DFT results

At the HISS level, ordered Cd0.25Zn0.75Se0.5Te0.5(010) (Cm) (8.4 Å slab) shows a computed energy band gap of 2.98 eV.
According to r²SCAN+rVV10, a sheet of GaGeSe (R-3m) (1 layer) has a computed energy band gap of 0.95 eV.
According to r²SCAN+SOC, the (101) surface of WMo9 (P4/mmm) (9.2 Å film) has a computed energy band gap of 0.00 eV.
According to HISS, FeCo5Al6(010) (Cmmm) (12.0 Å slab) has a computed energy band gap of 0.00 eV.
According to HSE06+D3(BJ), InAl3Ga2Te3Se3 (Cm) has a computed energy band gap of 1.98 eV.
According to HSE, Sr2SnS3(110) (C2/c) (10.8 Å slab) has a computed energy band gap of 2.72 eV.
At the HISS level, ordered PbS0.25Se0.75(010) (C2/m) (8.6 Å slab) shows a computed energy band gap of 1.91 eV.
According to r²SCAN, ordered Sn0.5Ge0.5O2(110) (I41md) (9.2 Å slab) has a computed energy band gap of 2.41 eV.
At the HSE level, SrCuTaS4 (P21/m) shows a computed energy band gap of 3.08 eV.
At the MVS level, BeAg2SiSe4 (I-4) shows a computed energy band gap of 2.58 eV.
According to MS-B86bl, YInAl2 (P4/mmm) has a computed energy band gap of 0.00 eV.
At the r²SCAN level, In2Te(0001) (P-3m1) (11.0 Å slab) shows a computed energy band gap of 0.00 eV.